With PBE, we obtain for rhombohedral ordered In0.5Al1.5O3 (space group R-3) (R3 order with 12% unlike pairs) (remark: doubtful: it includes the strain energy of another functional's geometry) an energy of formation of -2.59 eV per atom.